First-principles data

Formula & Symmetry & Method & Bulk modulus B$_0$ [GPa] \\
\hline
CrNbN$_2$ & P4/mmm & MACE-MPA-0 (machine-learned potential) & 227 \\
calcite-type GaBO3 & R-3c & GGA-PBE & 184 \\
Zn$_5$C$_2$Te & P$\bar{6}$2m & GGA-PBE & 71 \\
LaCu$_3$S$_3$ & R$\bar{3}$ & MACE-MPA-0 (machine-learned potential) & 66 \\